Calculated properties

compound & system & theory & remark & result \\
\hline
(0001) face of 4H-SiC with one hydrogen atom bonded to every surface silicon atom & etch step (*C)3Si• + HF(g) → (*C)3SiF + H(g) (the dangling bond taking F from HF), periodic slab with a lateral area of 0.98 nm² & rev-vdW-DF2//r2SCAN+rVV10 & not checked against measurements; on the hexagonally stacked one of this polytype's two terraces & adsorption energy E_ads before reaction (negative = exothermic) -0.20 eV; overall reaction energy (isolated reactants to isolated products) -0.45 eV; adsorbed product complex energy with respect to the isolated reactants -0.38 eV \\
uncovered Ta(110) surface & reaction GaMe3 → GaMe2* + Me* (dissociative adsorption), 1.23 nm² slab cell & RPBE//r2SCAN+rVV10 & not checked against measurements & E_ads before reaction (negative = bound) -0.63 eV; reaction energy from separated reactants to product -1.52 eV \\
(100) crystal plane of beta-phase ZrF4, as a surface & ligand transfer F* + CH3COCl → Cl* + CH3COF, which hands Cl to a top Zr atom (originally bonded to 6 F), lateral cell area of 1.54 nm² & RPBE//r2SCAN+rVV10 & not checked against measurements & E_ads before reaction (negative = bound) 0.02 eV; overall reaction energy, separated reactants to separated products 0.27 eV; final-state energy before desorption, relative to the separated reactants 0.72 eV; product desorption energy -0.45 eV \\
H-covered Ge(100)-(2×1) at 1 ML (one H per dimer atom) & reaction Ge-H* + AlCl3 → Ge-AlCl2* + HCl (ligand exchange on a hydrogen-ended surface), 1.28 nm² slab cell & RPBE//r2SCAN+rVV10 & not checked against measurements & E_ads before reaction (negative = bound) 0.05 eV \\
bare Pt(111) & reaction BH3 → BH2* + H* (dissociative adsorption), 1.07 nm² cell & RPBE//r2SCAN+rVV10 & not checked against measurements; its electronic state is in doubt & E_ads before reaction (negative = bound) -1.56 eV \\
a-GaF3 & ligand transfer F* + SiCl2(CH3)2 → Cl* + SiFCl(CH3)2, which hands Cl to a top Ga atom (originally bonded to 5 F), lateral cell area of 1.39 nm² & ωB97M-V//r2SCAN+rVV10 & not checked against measurements; one site of one small amorphous model & E_ads before reaction (negative = bound) -0.61 eV; overall reaction energy, separated reactants to separated products -0.86 eV; final-state energy before desorption, relative to the separated reactants -1.27 eV; product desorption energy 0.41 eV \\
α-cristobalite SiO2(101) with 4.9 single silanols per nm² & reaction O-Pd(acac)* + HCOOH → O-Pd(O2CH)* + Hacac (co-reactant's ligand exchange; following O-H* + Pd(acac)2 → O-Pd(acac)* + Hacac; the grafted Pd is bonded to one O and one OH of the surface), 1.63 nm² cell & RPBE//r2SCAN+rVV10 & not checked against measurements & adsorption energy E_ads of the reactant (negative = exothermic) -0.23 eV; net energy change from isolated reactants to isolated products at the most favorable site examined 0.58 eV; reaction energy ΔE from non-interacting reactants to adsorbed products, desorption not included 1.02 eV \\
Si(100)-(2×1), with one Br on each dimer atom & etch step (*Si)2(*SiBr)SiBr + Cl(g) → (*Si)2SiBrCl + *SiBr• (Cl• breaking the Si-Si dimer bond), 1.18 nm² cell & rev-vdW-DF2//r2SCAN+rVV10 & not checked against measurements; without the halogen atom's spin-orbit coupling & E_ads before reaction (negative = bound) -0.60 eV; reaction energy relative to the separated reactants -1.13 eV; reaction energy from the separated reactants to the product, at the best site found -1.28 eV \\
fluorinated wurtzite ZnO(10-10) with 11.9 F/nm² & ligand transfer F* + CH3COOH → CH3COO* + HF, which hands CH3COO to a top Zn atom (originally bonded to 4 F and 1 O), lateral cell area of 1.34 nm² & ωB97M-V//r2SCAN+rVV10 & not checked against measurements; the surface is metastable, as it has a lower form & E_ads before reaction (negative = bound) -1.25 eV; overall reaction energy, separated reactants to separated products -0.32 eV; final-state energy before desorption, relative to the separated reactants -0.77 eV; product desorption energy 0.45 eV; reaction energy from the separated reactants to the separated products, in the surface's lowest form found -0.43 eV \\
clean InAs(111)B-2×2 & reaction Si2H6(g) → SiH3* + SiH3* (dissociative adsorption) at two atoms of one trimer (bare As and bare As), 1.92 nm² cell & RPBE//r2SCAN+rVV10 & not checked against measurements & E_ads before reaction (negative = bound) 0.37 eV; reaction energy from separated reactants to product 0.34 eV \\
bixbyite In2O3(111) ALD starting surface with 3.4 bridging hydroxyls (OH) per nm² & reaction O-H* + GaCl3 → O-GaCl2* + HCl (first ligand exchange), 1.78 nm² slab cell & r2SCAN+rVV10 & not checked against measurements & E_ads before reaction (negative = bound) -2.73 eV \\
amorphous Si2N2O surface with 1.7 NH2/nm², 3.4 OH/nm² and 3.4 NH/nm² & etch step (*NH)(*O)SiF2 + HF(g) → (*NH)SiF3 + *OH (HF breaking the Si-O back bond, with a neighbouring group of the surface as the proton's relay; once the site has reacted with 1 HF), the Si whose 1.62 Å bond is severed, initially bonded to F (1.58, 1.60 Å), O (1.62 Å) and N (1.68 Å), simulation cell of 1.18 nm² & HSE06-D3(BJ)//r2SCAN+rVV10 & not checked against measurements; one patch of a glass that a learned potential made; one site of one small amorphous model; the surface is metastable, as it has a lower form & adsorption energy E_ads before reaction (negative = exothermic) -0.96 eV; reaction energy from separated reactants to product at the most favorable site found -0.67 eV \\
hydroxylated MgO(111), with 13.1 bridging OH per nm² & reaction O-H* + SiH3(NiPr2) → O-SiH3* + HNiPr2 (first ligand exchange), periodic cell with a 0.91 nm² cross section & RPBE//r2SCAN+rVV10 & not checked against measurements & adsorption energy E_ads of the reactant (negative = exothermic) 0.36 eV; overall reaction energy ΔE (isolated reactants → isolated products) -0.89 eV; reaction energy ΔE from non-interacting reactants to adsorbed products, desorption not included -0.40 eV; desorption energy of the gas-phase product -0.49 eV \\
uncovered Ir(111) surface & reaction Cu(acac)2 → Cu(acac)* + acac* (dissociative adsorption), 1.02 nm² slab cell & r2SCAN+rVV10 & not checked against measurements; a bond of the adsorbed molecule has already changed & E_ads before reaction (negative = bound) -3.15 eV \\
clean GaAs(001)-c(4×4)α & reaction PH2C(CH3)3(g) → PHC(CH3)3* + H* (dissociative adsorption; PHC(CH3)3 goes to the Ga atom and H to the As atom) at the two atoms of one dimer (bare Ga and bare As), the dimer is the middle one of its block, 1.28 nm² cell & r2SCAN+rVV10 & not checked against measurements & E_ads before reaction (negative = bound) -1.35 eV; reaction energy from separated reactants to product -0.69 eV \\
amorphous HfO2 with 6.7×10¹⁴ OH/cm² & reaction O-H* + ZnEt2 → O-ZnEt* + C2H6 (first ligand exchange), 1.19 nm² slab cell & HSE06-D3(BJ)//r2SCAN+rVV10 & not checked against measurements; one patch of a glass that a learned potential made & E_ads before reaction (negative = bound) -1.16 eV; reaction energy ΔE, separated reactants → separated products -1.97 eV; reaction energy for the lowest-energy site found, between separated reactants and separated products -2.07 eV; product-complex energy relative to the separated reactants (products adsorbed, not yet desorbed) -2.28 eV; desorption energy of the gaseous product 0.31 eV \\
β-Si3N4(0001) substrate with reactive-site densities of 6.0 NH2/nm² and 6.0 NH/nm² & reaction N-H* + VOCl3 → N-VOCl2* + HCl (first ligand exchange), 1.50 nm² slab cell & RPBE//r2SCAN+rVV10 & not checked against measurements & E_ads before reaction (negative = bound) 0.13 eV; reaction energy ΔE, separated reactants → separated products 0.13 eV; product-complex energy relative to the separated reactants (products adsorbed, not yet desorbed) 0.41 eV; desorption energy of the gaseous product -0.28 eV \\
(010)-oriented β-Ga2O3 with a hydroxylated surface, 5.8 terminal and 5.8 bridge-bonded OH per nm² & reaction O-H* + WF6 → O-WF5* + HF (first ligand exchange), 1.37 nm² slab cell & r2SCAN+rVV10 & not checked against measurements; a more strongly bound state lies off this path & E_ads before reaction (negative = bound) -1.14 eV \\
uncovered Rh(111) surface & reaction MoOCl4 → MoOCl3* + Cl* (dissociative adsorption), 0.99 nm² slab cell & RPBE//r2SCAN+rVV10 & not checked against measurements; its electronic state is in doubt; r2SCAN+rVV10's magnetism here may be an artefact & E_ads before reaction (negative = bound) -1.09 eV; reaction energy from separated reactants to product -1.63 eV; reaction energy at the most stable site found, from separated reactants to product -1.76 eV \\
(100) LiF & ligand transfer F* + Htfac → tfac* + HF (tfac = trifluoroacetylacetonate), which hands tfac to a top Li atom (originally bonded to 5 F), lateral cell area of 1.18 nm² & r2SCAN+rVV10 & not checked against measurements & E_ads before reaction (negative = bound) -0.76 eV; final-state energy before desorption, relative to the separated reactants 1.05 eV \\
a-AlOF & ligand transfer F* + Hhfac → hfac* + HF, which hands hfac to a top Al atom (originally bonded to 4 F and 2 O), lateral cell area of 1.39 nm² & rev-vdW-DF2//r2SCAN+rVV10 & not checked against measurements; one site of one small amorphous model; the starting site has a lower form & E_ads before reaction (negative = bound) -1.20 eV; overall reaction energy, separated reactants to separated products 0.23 eV \\
otherwise clean 2×2-reconstructed InP(111)A & reaction AsH3(g) + CH3* → AsH2* + CH4(g) (exchange with a surface group; the molecule's H atom bonds to the surface group's C atom, and the rest of the molecule stays on the surface) at a surface In atom, neighbouring P site occupied by H, cell area 1.80 nm² & rev-vdW-DF2//r2SCAN+rVV10 & not checked against measurements & E_ads before reaction (negative = bound) -0.36 eV; reaction energy ΔE, separated reactants → separated products -1.12 eV; product-complex energy relative to the separated reactants (products adsorbed, not yet desorbed) -1.25 eV; desorption energy of the gaseous product 0.13 eV \\
(110) ZnF2 & ligand transfer F* + Si(CH3)3(NMe2) → NMe2* + SiF(CH3)3, which hands NMe2 to a top Zn atom (originally bonded to 5 F), lateral cell area of 1.65 nm² & rev-vdW-DF2//r2SCAN+rVV10 & not checked against measurements & E_ads before reaction (negative = bound) -1.39 eV; overall reaction energy, separated reactants to separated products 0.04 eV; final-state energy before desorption, relative to the separated reactants -0.33 eV; product desorption energy 0.37 eV; reaction energy from the separated reactants to the separated products, in the surface's lowest form found -0.12 eV \\
Si0.5Ge0.5(100)-(2×1):H (one H per dimer atom) & etch step (*Ge)(*Si)(*SiH)GeH + HF(g) → (*Si)(*SiH)GeHF + *GeH (HF breaking the Ge-Ge back bond), Ge centre, starting bond lengths Ge–H 1.54 Å, Ge–Si 2.40 Å, Ge–Si 2.46 Å, Ge–Ge 2.44 Å, 2.44 Å bond cleaved, surface area per cell 1.22 nm² & rev-vdW-DF2//r2SCAN+rVV10 & not checked against measurements; one random arrangement of the alloy & adsorption energy E_ads before reaction (negative = exothermic) -0.20 eV; product energy relative to the separated reactants 0.49 eV \\